the gold silver germanide Au5Ag4Ge (No. 123) was studied in SevenNet-l3i5 (machine-learned potential), where its mean atomic volume equals 18.2 A^3/atom.